DFT results

Within RPBE//rev-vdW-DF2, the reaction O2* → 2 O* on Ru(0001) precovered with 2.9 tmm per nm² (1.02 nm² cell, tmm: trimethylenemethane) (remark: not checked against measurements; an adsorbed state may be short-lived) is found to have a reaction energy E_rxn, non-interacting separate adsorbates of -3.39 eV.

MoHF5* + H* -> MoF5* + H2* on Mo (110) was studied in r2SCAN+rVV10//rev-vdW-DF2 (remark: this method puts whole depositions too far uphill), where its reaction energy E_rxn, non-interacting separate adsorbates equals 0.27 eV.